First-principles data

Q: What does r2SCAN on HSE06 geometries give for a W–vacancy defect pair (W_In–V_Ga) in monoclinic IGZO (InGaZnO4) (#10) (Ga and Zn ordered in rows, charge +1, spin 1/2, on the In site with 6 O at a mean 2.19 Å, about C1 symmetry, nucleus: O with 2 Ga at 1.88 to 1.91 Å and 1 Zn at 2.00 Å, 2.59 Å from the atom with the most spin) (remark: not fully relaxed; in a test radical the isotropic part was over 25% off the all-electron value)?
A: The isotropic hyperfine interaction with the oxygen-17 nucleus is -6.53 MHz and the axial component of the ¹⁷O hyperfine tensor, (A∥ − A_iso)/2 is -8.02 MHz.

Task: estimate the hybrid DFT (HSE06) result for a Ti vacancy (V_Ti) in antiferrodistortive STO (charge -1, spin 1/2, about C1 symmetry, nucleus: O with 1 Ti at 1.76 Å and 4 Sr at 2.58 to 2.71 Å, 3.47 Å from the atom with the most spin) (remark: this charge is never the stable one; the state is in doubt; some of the distortion may be the host's own).
Answer: isotropic hyperfine interaction with the oxygen-17 nucleus -4.40 MHz, axial component of the ¹⁷O hyperfine tensor, (A∥ − A_iso)/2 -1.62 MHz, eQV_zz/h at the ¹⁷O nucleus 1.84 MHz, η_Q 0.05, integrated spin magnetization in the atom's Voronoi volume 0.009 electrons and atomic s spin population ρ_s (PAW sphere) 0.001 electrons

Task: estimate the PBEsol on HSE06 geometries result for a B–F defect pair (B_Si–F_i) in alpha-quartz silicon dioxide (#154) (charge -1, spin 1/2, about C1 symmetry, nucleus: O with 2 Si at 1.68 to 1.85 Å, 2.01 Å from the atom with the most spin).
Answer: isotropic hyperfine interaction with the oxygen-17 nucleus -8.65 MHz, axial component of the ¹⁷O hyperfine tensor, (A∥ − A_iso)/2 -79.9 MHz and integrated spin magnetization in the atom's Voronoi volume 0.488 electrons

Task: estimate the hybrid DFT (HSE06) result for Ti on the Zr site (Ti_Zr) in monoclinic zirconium dioxide (#14) (charge +2, spin 1, about C1 symmetry, nucleus: O with 1 Ti at 2.17 Å, 2 Zr at 2.19 to 2.20 Å and 3 O at 2.38 to 2.48 Å, 2.47 Å from the atom with the most spin) (remark: a lower, rearranged state exists).
Answer: isotropic hyperfine interaction with the oxygen-17 nucleus -24.9 MHz, axial component of the ¹⁷O hyperfine tensor, (A∥ − A_iso)/2 -56.5 MHz, eQV_zz/h at the ¹⁷O nucleus -12.6 MHz, η_Q 0.05, integrated spin magnetization in the atom's Voronoi volume 0.751 electrons and atomic s spin population ρ_s (PAW sphere) 0.012 electrons

Task: estimate the hybrid DFT (HSE06) result for Mg on the Ti site (Mg_Ti) in rutile titania (#136) (charge -1, spin 1/2, about Cs symmetry, nucleus: O with 3 Ti at 1.93 to 1.99 Å, 2.72 Å from the atom with the most spin, mean of 2 alike) (remark: this charge is never the stable one).
Answer: isotropic hyperfine interaction with the oxygen-17 nucleus -7.65 MHz, axial component of the ¹⁷O hyperfine tensor, (A∥ − A_iso)/2 -5.45 MHz, eQV_zz/h at the ¹⁷O nucleus 1.87 MHz, η_Q 0.82, integrated spin magnetization in the atom's Voronoi volume 0.030 electrons and atomic s spin population ρ_s (PAW sphere) 0.001 electrons

Q: What does PBEsol on HSE06 geometries give for a H–O defect pair (H_i–O_i) in diamond cubic silicon (charge 0, spin 1/2, about Cs symmetry, nucleus: O with 2 Si at 1.62 to 1.65 Å, part of the defect, 2.99 Å from the atom with the most spin) (remark: this charge is never the stable one; probably depends on the cell's size)?
A: The isotropic hyperfine interaction with the oxygen-17 nucleus is -6.73 MHz, the axial component of the ¹⁷O hyperfine tensor, (A∥ − A_iso)/2 is -0.09 MHz, the eQV_zz/h at the ¹⁷O nucleus is -4.32 MHz and the integrated spin magnetization in the atom's Voronoi volume is 0.011 electrons.

Q: What does r2SCAN on HSE06 geometries give for a N–vacancy defect pair (N_O–V_O) in rutile stannic oxide (charge +2, spin 1/2, about C2v symmetry, nucleus: O with 3 Sn at 2.04 to 2.07 Å, 3.45 Å from the atom with the most spin, mean of 2 alike) (remark: in a test radical the isotropic part was over 25% off the all-electron value)?
A: The isotropic hyperfine interaction with the oxygen-17 nucleus is 0.36 MHz and the axial component of the ¹⁷O hyperfine tensor, (A∥ − A_iso)/2 is -0.81 MHz.

Task: estimate the PBEsol on HSE06 geometries result for Ti on the Hf site (Ti_Hf) in baddeleyite-type hafnia (charge -2, spin 1, about C1 symmetry, nucleus: O with 3 Hf at 2.10 to 2.18 Å and 1 Ti at 2.25 Å, 2.25 Å from the atom with the most spin).
Answer: isotropic hyperfine interaction with the oxygen-17 nucleus 2.50 MHz, axial component of the ¹⁷O hyperfine tensor, (A∥ − A_iso)/2 -1.19 MHz and integrated spin magnetization in the atom's Voronoi volume 0.043 electrons

Task: estimate the r2SCAN on HSE06 geometries result for interstitial O in MgO (Fm-3m) (charge -1, spin 1/2, about D3d symmetry, nucleus: O with 3 Mg at 1.85 Å and 1 O at 1.88 Å, part of the defect and with the most spin, mean of 2 alike) (remark: this charge is never the stable one; in a test radical the isotropic part was over 25% off the all-electron value).
Answer: isotropic hyperfine interaction with the oxygen-17 nucleus -154 MHz and axial component of the ¹⁷O hyperfine tensor, (A∥ − A_iso)/2 -78.1 MHz

Task: estimate the PBEsol on HSE06 geometries result for a vacancy of Al next to interstitial H in alpha-Al2O3 (R-3c) (charge 0, spin 1, about C1 symmetry, nucleus: O with 4 Al at 1.87 to 2.01 Å, 2.5 Å from the atom with the most spin) (remark: the ground state is unsure).
Answer: isotropic hyperfine interaction with the oxygen-17 nucleus -5.19 MHz, axial component of the ¹⁷O hyperfine tensor, (A∥ − A_iso)/2 -10.9 MHz and integrated spin magnetization in the atom's Voronoi volume 0.134 electrons

Q: What does r2SCAN on HSE06 geometries give for a C–C defect pair (C_O–C_O) in monoclinic gallium(III) oxide (charge -1, spin 1/2, on the O site with 3 Ga at a mean 1.87 Å and the O site with 3 Ga at a mean 1.87 Å, about C2h symmetry, nucleus: O with 3 Ga at 1.83 to 1.96 Å, 3.18 Å from the atom with the most spin, mean of 4 alike) (remark: in a test radical the isotropic part was over 25% off the all-electron value)?
A: The isotropic hyperfine interaction with the oxygen-17 nucleus is -0.82 MHz and the axial component of the ¹⁷O hyperfine tensor, (A∥ − A_iso)/2 is -1.09 MHz.

Q: What does hybrid DFT (HSE06) give for an O–vacancy defect pair (O_N–V_Al) in wurtzite aluminum nitride (charge +1, spin 3/2, about Cs symmetry, nucleus: O with 3 Al at 1.83 to 1.84 Å, part of the defect, 3.49 Å from the atom with the most spin) (remark: a state with opposed spins is lower; the ground state is unsure)?
A: The isotropic hyperfine interaction with the oxygen-17 nucleus is -0.96 MHz, the axial component of the ¹⁷O hyperfine tensor, (A∥ − A_iso)/2 is -0.71 MHz, the eQV_zz/h at the ¹⁷O nucleus is 2.93 MHz, the η_Q is 0.00, the integrated spin magnetization in the atom's Voronoi volume is 0.014 electrons and the spin-up minus spin-down p occupation in the atom's PAW sphere is 0.010 electrons.